Computed values

[MS0] Pb2SnSiP4 in I-4 (remark: doubtful: the gap is so narrow that the bands may be crossed or inverted): calculated minimum vertical band gap = 0.597 eV
[DFT-HSE06] Li4CdN2 in C2/m: calculated electronic band gap = 1.4 eV